Relaxed structures from a DFT study of Si on La's site next to Y on La's site in La2O3 (P-3m1)

They can include metastable forms, forms that only their symmetry keeps from distorting, and reference structures, such as a clean host or a free molecule. Many lattices were held, and may come from another functional. Learned potentials proposed many of the starting structures, and made any amorphous part.

A supercell with the defect (46 La, 72 O, 1 Si and 1 Y atoms, charge +1), relaxed in r2SCAN:
120
Lattice="0 13.6321 0 11.8057 -6.816 0 0 -6.816 -12.254" pbc="T T T"
O 5.954 -10.218 -12.24
O 4.335 -6.952 -12.157
O 9.787 -3.401 -12.241
O 1.969 -3.031 -12.216
O 11.407 -0.136 -12.158
La 9.877 -7.928 -10.76
La 0 -4.578 -10.79
La 3.935 -4.578 -10.791
La 11.757 -4.507 -10.773
La 1.969 -1.11 -10.793
La 5.867 -1.113 -10.76
La 3.987 2.309 -10.773
La 1.969 5.69 -10.807
La 5.951 -7.953 -10.721
La 7.846 -4.558 -10.734
La 9.791 -1.137 -10.721
La 7.895 2.259 -10.734
O 1.969 1.252 -10.194
O 7.973 -9.123 -10.084
O 11.77 -9.119 -10.106
O 1.968 -5.697 -10.149
O 9.81 -5.668 -10.09
O 3.972 -2.303 -10.107
O 7.769 -2.308 -10.085
O 5.932 1.147 -10.09
O 0.009 4.546 -10.08
O 3.927 4.546 -10.079
O 5.908 -5.65 -10
O 9.833 1.166 -9.999
O 1.969 -1.11 -8.397
O 9.857 -7.922 -8.302
O 0.035 -4.576 -8.275
O 3.9 -4.576 -8.273
O 11.784 -4.55 -8.316
O 5.885 -1.106 -8.303
O 3.958 2.266 -8.316
O 1.968 5.673 -8.33
O 5.949 -7.962 -8.226
O 7.856 -4.528 -8.226
O 9.793 -1.147 -8.226
O 7.887 2.289 -8.227
La 0.024 -2.27 -7.692
La 3.915 -2.271 -7.691
La 11.8 -2.268 -7.667
La 1.969 1.131 -7.736
La 3.94 4.548 -7.667
La 1.968 7.898 -7.652
La 5.876 -5.678 -7.608
La 9.819 -5.668 -7.649
La 7.814 -2.254 -7.622
La 5.924 1.147 -7.648
La 9.866 1.14 -7.606
La 7.928 4.562 -7.623
O 7.966 -6.803 -6.073
O 9.926 -3.471 -6.076
O 5.796 -3.332 -6.074
O 1.967 -3.168 -6.112
O 0.153 -0.058 -6.143
O 3.784 -0.054 -6.142
O 7.773 0.013 -6.076
O 1.968 3.331 -6.112
O 5.815 3.344 -6.076
O 9.946 3.482 -6.073
O 0.045 6.73 -6.108
O 3.89 6.73 -6.109
Y 1.967 -1.177 -4.872
La 3.916 2.253 -4.75
La 0.019 2.253 -4.749
La 9.876 -7.965 -4.622
La 7.915 -4.588 -4.596
La 3.933 -4.437 -4.572
La 9.879 -1.167 -4.591
La 5.865 -1.148 -4.621
La 7.823 2.229 -4.597
La 5.864 5.649 -4.59
La 1.969 5.709 -4.614
La 0.001 9.196 -4.572
O 7.886 -2.295 -3.995
O 1.967 0.936 -4.01
O 9.862 1.14 -3.985
O 7.856 4.52 -3.996
O 1.967 8.029 -3.988
O 5.876 7.955 -3.984
O 9.949 -5.659 -3.919
O 0.209 -2.127 -3.884
O 3.727 -2.126 -3.885
O 5.792 1.158 -3.919
O 0.028 4.432 -3.9
O 3.908 4.432 -3.9
Si 1.968 1.099 -2.342
O 7.899 -4.583 -2.187
O 5.93 -1.187 -2.245
O 9.873 -1.161 -2.164
O 7.841 2.234 -2.188
O 11.793 2.361 -2.155
O 9.811 5.63 -2.247
O 5.87 5.654 -2.163
O 1.968 5.764 -2.218
O 3.948 9.176 -2.155
O 0.57 1.956 -2.101
O 3.365 1.956 -2.101
O 1.968 -0.444 -1.791
La 9.906 -5.739 -1.482
La 7.883 -2.302 -1.544
La 3.904 -2.121 -1.487
La 5.836 1.077 -1.482
La 9.84 1.135 -1.529
La 0.09 4.487 -1.491
La 3.845 4.487 -1.491
La 7.86 4.514 -1.544
La 1.968 8.02 -1.53
La 5.899 7.95 -1.528
La 0.033 11.511 -1.486
O 10.009 -3.551 -0.135
O 5.732 3.264 -0.134
O 1.968 10.447 -0.131
O 7.83 0.007 -0.019
O 11.783 0.009 -0.024
O 3.957 6.824 -0.024
O 7.913 6.821 -0.018
